Simulation summary

compound & symmetry & case & method & remark & maximum zone-center phonon frequency (no LO-TO splitting) [cm-1] \\
\hline
Ge$_3$Si & P$\bar{6}$m2, hexagonal & +2% uniaxial strain along [0001], other dimensions held & Tersoff (force field) & without LO-TO splitting & 476 \\